First-principles data

1. tetragonal Ni3B (I-42m, tetragonal): DFT-HSE06 electronic density of states near the Fermi level (within about 0.4 eV) 0.454 states/eV per atom
2. FeTi2Si2 (P4/mbm): DFT-r2SCAN magnetic moment per atom 0.38 μB/atom
3. orthorhombic Pd6Cu5Ge (Cmmm, orthorhombic): r2SCAN+D3(BJ)-ATM calculated E_gap 0.00 eV
4. Ta2Mo3 (R-3m): DFT-r2SCAN a-axis length 4.512 angstrom, cell parameter along the c axis 14.02 angstrom
5. tetragonal PdNiAu6 (I4/mmm, tetragonal), (100) facet, film thickness 6.0 Å: DFT-PBEsol electronic density of states near the Fermi level (within about 0.2 eV) 0.782 states/eV per atom, spin polarisation of the electronic states near the Fermi level -55.88 %, largest atomic spin magnetic moment 0.578 μB
6. RuNiCu8Al2 (P3m1), neutral Ru-on-Cu antisite (site 8 of 8), 36-atom cell: r2SCAN+SOC electronic density of states near the Fermi level (within about 0.4 eV) 0.531 states/eV per atom
7. tetragonal BaVNiAs2 (I-4m2, tetragonal): DFT-PBEsol electronic density of states near the Fermi level (within about 0.4 eV) 0.571 states/eV per atom, spin polarisation of the electronic states near the Fermi level 39.95 %, largest atomic spin magnetic moment 1.108 μB
8. tetragonal IrNiSn4 (P4/mmm, tetragonal), (101) facet, film thickness 3.6 Å: MACE-MPA-0 (machine-learned potential) surface energy per unit area 0.67 J/m2
9. orthorhombic InGa2As2Sb (Imm2, orthorhombic), (100) facet, film thickness 4.2 Å: DFT-HSE06 (remark: doubtful: it includes the strain energy of another functional's geometry) surface energy per unit area 0.41 J/m2
10. MgLa2MnO6 (R-3): DFT-r2SCAN largest atomic spin magnetic moment 2.597 μB
11. monoclinic Y2Zr2O7 (C2/m, monoclinic), (010) facet, film thickness 9.4 Å: DFT-r2SCAN surface energy per unit area 1.32 J/m2
12. RbGaP (C2/m): SevenNet-l3i5 (machine-learned potential) heat of formation -0.41 eV per atom